Calculated properties

Task: estimate the PET-OMat-S (machine-learned potential) result for SrCa3Mg4 in P4/mmm.
Answer: elastic stiffness coefficient c44 20.15 GPa, Poisson's ratio from the Hill-averaged bulk and shear moduli 0.262, isotropic aggregate VP 4.469 km/s, transverse acoustic velocity vT in polycrystalline form 2.537 km/s and θD from the mean sound velocity 263.1 K

Q: What does DFT (PBEsol) give for Sc3Sn in Pm-3m (on the lattice of Ti3Sn)?
A: The elastic stiffness coefficient c44 is 90.92 GPa, the Poisson's ratio from the Hill-averaged bulk and shear moduli is 0.326, the isotropic aggregate VP is 6.227 km/s, the transverse acoustic velocity vT in polycrystalline form is 3.166 km/s and the θD from the mean sound velocity is 407.9 K.

Task: estimate the PET-OMat-S (machine-learned potential) result for V4W3 in I4/mmm.
Answer: elastic stiffness coefficient c44 36.36 GPa, Poisson's ratio from the Hill-averaged bulk and shear moduli 0.388, isotropic aggregate VP 4.869 km/s, transverse acoustic velocity vT in polycrystalline form 2.086 km/s and θD from the mean sound velocity 287.3 K

Task: estimate the EAM (force field) result for AgCu5 in P-62m.
Answer: elastic stiffness coefficient c44 17.10 GPa, Poisson's ratio from the Hill-averaged bulk and shear moduli 0.421, isotropic aggregate VP 3.948 km/s, transverse acoustic velocity vT in polycrystalline form 1.454 km/s and θD from the mean sound velocity 209.0 K

Task: estimate the vdW-DF3-opt2 result for NbRuFeIn in F-43m.
Answer: elastic stiffness coefficient c44 96.13 GPa, Poisson's ratio from the Hill-averaged bulk and shear moduli 0.312, isotropic aggregate VP 5.777 km/s, transverse acoustic velocity vT in polycrystalline form 3.017 km/s and θD from the mean sound velocity 407.1 K

Task: estimate the DFT (PBEsol) result for La6Co2Mn in P-31m.
Answer: elastic stiffness coefficient c44 7.09 GPa, Poisson's ratio from the Hill-averaged bulk and shear moduli 0.336, isotropic aggregate VP 2.466 km/s, transverse acoustic velocity vT in polycrystalline form 1.225 km/s and θD from the mean sound velocity 134.2 K

Task: estimate the r2SCAN meta-GGA result for HfFe2In in P4/mmm (remark: doubtful).
Answer: elastic stiffness coefficient c44 76.37 GPa, orbital moment m_orb of the most strongly magnetic element 0.086 Bohr magnetons, Poisson's ratio from the Hill-averaged bulk and shear moduli 0.355, isotropic aggregate VP 3.860 km/s, transverse acoustic velocity vT in polycrystalline form 1.829 km/s and θD from the mean sound velocity 240.8 K

Q: What does r2SCAN meta-GGA give for CaP2GeO6 in R-3 (remark: doubtful: the cell's symmetry or starting geometry may have kept it from a lower structure)?
A: The elastic stiffness coefficient c44 is 30.73 GPa.

Task: estimate the SevenNet-0 (machine-learned potential) result for KNaCu2C4 in P4/mmm.
Answer: elastic stiffness coefficient c44 1.03 GPa and Poisson's ratio from the Hill-averaged bulk and shear moduli 0.294

Q: What does PET-OMat-S (machine-learned potential) give for Ta4BC in P4/mbm?
A: The elastic stiffness coefficient c44 is 142.7 GPa, the Poisson's ratio from the Hill-averaged bulk and shear moduli is 0.248, the isotropic aggregate VP is 5.550 km/s, the transverse acoustic velocity vT in polycrystalline form is 3.213 km/s and the θD from the mean sound velocity is 446.3 K.

Q: What does DFT (PBEsol) give for Ca3Cu2Zn2P4 in P-3m1?
A: The elastic stiffness coefficient c44 is 41.09 GPa, the Poisson's ratio from the Hill-averaged bulk and shear moduli is 0.234, the isotropic aggregate VP is 5.924 km/s, the transverse acoustic velocity vT in polycrystalline form is 3.490 km/s and the θD from the mean sound velocity is 437.6 K.

Q: What does PET-OMat-S (machine-learned potential) give for VCuZn2 in P4/mmm (remark: not the ground state)?
A: The elastic stiffness coefficient c44 is 82.47 GPa, the Poisson's ratio from the Hill-averaged bulk and shear moduli is 0.311, the isotropic aggregate VP is 4.911 km/s, the transverse acoustic velocity vT in polycrystalline form is 2.572 km/s and the θD from the mean sound velocity is 357.8 K.

Task: estimate the PET-OMat-S (machine-learned potential) result for V2CSb in P63/mmc (on the lattice of Ti2CSb).
Answer: elastic stiffness coefficient c44 6.37 GPa and Poisson's ratio from the Hill-averaged bulk and shear moduli 0.365

Q: What does PET-MAD-S 1.6 (machine-learned potential) give for Y3Pd2Al7 in R-3m?
A: The elastic stiffness coefficient c44 is 63.81 GPa, the Poisson's ratio from the Hill-averaged bulk and shear moduli is 0.212, the isotropic aggregate VP is 5.842 km/s, the transverse acoustic velocity vT in polycrystalline form is 3.533 km/s and the θD from the mean sound velocity is 437.2 K.

Q: What does MACE-MPA-0 (machine-learned potential) give for Mg2Hg3S2Te3 in R3m?
A: The elastic stiffness coefficient c44 is 10.29 GPa, the Poisson's ratio from the Hill-averaged bulk and shear moduli is 0.342, the isotropic aggregate VP is 3.123 km/s, the transverse acoustic velocity vT in polycrystalline form is 1.530 km/s and the θD from the mean sound velocity is 161.2 K.

Task: estimate the Stillinger-Weber (force field) result for Zn7S5SeTe in R3m.
Answer: elastic stiffness coefficient c44 27.07 GPa, Poisson's ratio from the Hill-averaged bulk and shear moduli 0.345, isotropic aggregate VP 5.688 km/s, transverse acoustic velocity vT in polycrystalline form 2.765 km/s and θD from the mean sound velocity 331.4 K